Formula, Symmetry, Case, Method, Remark, Result
ordered Mg₀.₇₅Zn₀.₂₅O, "Pmmm, no. 47", -, rigid-ion Morse (force field), -, volume per atom 9.4 Å^3/atom
MgCd₃S₂Te₂, "Fmm2, no. 42", -, PET-OMAD-S (machine-learned potential), -, E_form -0.62 eV atom⁻¹
B4 magnesium selenide, -, +2.25% axial strain along [1-100] at fixed cross-section, PET-OMat-S+D3(BJ) (machine-learned potential), without LO-TO splitting, highest phonon wavenumber at q = 0 (without LO–TO splitting) 286 cm^-1
MgW₂Si₂, "P4/mbm, no. 127", -, GGA-PBEsol, -, G_Hill 107.8 GPa; VRH-averaged elastic modulus E 272.5 GPa; C11 292.4 GPa; C12 95.79 GPa; C13 159.1 GPa; C33 350.0 GPa